Lu₂GeMoO₈ (space group I4̄)
functional: DFT-r2SCAN
formation energy: -2.88 eV atom⁻¹

In₂AlPSb₂ (space group P3m1)
functional: DFT-PBEsol
formation energy: -0.13 eV atom⁻¹

TiSTe (space group P6̄m2)
functional: rVV10
formation energy: -0.86 eV atom⁻¹

In₂Ag₂SnSb (space group P4mm)
functional: DFT (LDA)
formation energy: 0.04 eV atom⁻¹

ordered Zn₀.₅Mg₀.₅Se₀.₂₅Te₀.₇₅ (space group R3m)
functional: r2SCAN+D3(BJ)
remark: doubtful: it includes the strain energy of another functional's geometry
formation energy: -0.86 eV atom⁻¹

BaPt3Si2 (space group P6/mmm)
functional: DFT-PBEsol
formation energy: -0.81 eV atom⁻¹

Nb₃In (space group P4/mmm)
functional: DFT (LDA)
remark: doubtful: it includes the strain energy of another functional's geometry
formation energy: -0.03 eV atom⁻¹

Ga₂O₃ (space group R3m)
functional: LAK
formation energy: -2.12 eV atom⁻¹
expt.: Ga2O3 (C2/m): formation enthalpy = -256 kcal/mol

RbIBr₂ (space group P6₃/mmc)
functional: DFT (LDA)
formation energy: -1.34 eV atom⁻¹

Sr3Zn3Bi2AsH3 (space group R3)
functional: r2SCAN+SOC
formation energy: -0.68 eV atom⁻¹

Al₃BAs₄ (space group R3m)
functional: rev-vdW-DF2
remark: doubtful: it includes the strain energy of another functional's geometry
formation energy: -0.22 eV atom⁻¹

Li₂PdSb (space group F4̄3m)
functional: DFT-HSE06
formation energy: -0.78 eV atom⁻¹

CsCu4P3 (space group R-3m)
functional: DFT-PBEsol
formation energy: -0.13 eV atom⁻¹

La₄N₃ (space group Pm3̄m)
functional: DFT-PBEsol
formation energy: -1.18 eV atom⁻¹

TiPtAg (space group P4/nmm)
functional: PET-MAD-S 1.6 (machine-learned potential)
formation energy: -0.55 eV atom⁻¹

Y₃AgO₆ (space group P2/m)
functional: MACE-MPA-0 (machine-learned potential)
formation energy: -2.78 eV atom⁻¹

MgCd₂P₂ (space group P3̄m1)
functional: r2SCAN+rVV10
remark: doubtful: it includes the strain energy of another functional's geometry
formation energy: -0.29 eV atom⁻¹

MnFe₂CuN (space group P4/mmm)
functional: MACE-MPA-0 (machine-learned potential)
formation energy: -0.10 eV atom⁻¹

Zr2TiAu (space group P4/mmm)
functional: PET-OMat-S (machine-learned potential)
formation energy: -0.31 eV atom⁻¹

HfZrSi (space group Ima2)
functional: r2SCAN+SOC
formation energy: -0.81 eV atom⁻¹

TaTiGe (space group P-62m)
functional: BLYP
remark: doubtful: it includes the strain energy of another functional's geometry
formation energy: -0.30 eV atom⁻¹

GeTe (space group Pnma)
functional: r2SCAN+rVV10
formation energy: -0.02 eV atom⁻¹
expt.: GeTe (R3m): formation enthalpy = -33.4 kJ/mol (298 K)

LiCuInGaTe₄ (space group I4̄)
functional: DFT-HSE06
formation energy: -0.58 eV atom⁻¹

SrZnIn₂Sn (space group I4mm)
functional: DFT (LDA)
formation energy: -0.37 eV atom⁻¹